According to r²SCAN shifted to the HSE06 gap, Cu2ZnSiTe2S2 (C2) has an index of refraction along c at a wavelength of 589 nm of 3.12, a refractive index along the b axis at 589 nm of 3.16 and a refractive index along a* (λ = 589 nm) of 3.36. According to DFT-r2SCAN, La4Co3Ga16 (P4/mmm) has a real part of the relative permittivity at 633 nm of 1.1 and an Im(ε) at 633 nm of 34. According to DFT-r2SCAN, Zr3Ti3CoSe2 (P-62m) has an E_form of -0.79 eV/atom. According to DFT-HSE06, MnFe2NiN (P4/mmm) has a computed energy band gap of 0.00 eV. According to DFT-r2SCAN, Zr(AsO4)F (C2/m) has a magnitude of the As quadrupole coupling constant of 50.2 MHz, a position of the highest-frequency peak in the arsenic NQR spectrum of 28.5 MHz, an EFG Vzz (F) of 6.21 ×10²¹ V/m² and an EFG asymmetry (F) of 0.06. At the r²SCAN+rVV10 level, SnTe2 (P-3m1) shows an imaginary dielectric function ε2 (interband only) at 0.5 eV of 1.8, an imaginary dielectric function ε2 (interband only) at 0.75 eV of 10, an imaginary dielectric function ε2 (interband only) at 1 eV of 17, an imaginary dielectric function ε2 (interband only) at 1.25 eV of 17, an imaginary dielectric function ε2 (interband only) at 1.5 eV of 24 and an imaginary dielectric function ε2 (interband only) at 2 eV of 11. According to r²SCAN+U shifted to the HSE06 gap, NiF2 (Pbcn) has a static refractive index n(0) of 1.56, an electronic dielectric constant of 2.44, a refractive index at 589 nm of 1.57, a static electronic birefringence of 0.020, a birefringence at a wavelength of 589 nm of 0.021 and a constringence of 66. Experiment gives NiF2 (P42/mnm) a refractive index of 1.56. According to DFT-r2SCAN, La8RuPd2 (C2/m) has a plasma energy ħω_p of 2.18 eV, an rms Fermi velocity ⟨v_F²⟩^(1/2) of 2.49 ×10⁵ m/s, a product of electrical resistivity ρ and carrier mean free path λ of 27.5 ×10⁻¹⁶ Ω m², an ωp,min of 2.04 eV, a largest principal plasma frequency of 2.34 eV and a resistivity–mean free path product along the best axis of 23.8 ×10⁻¹⁶ Ω m².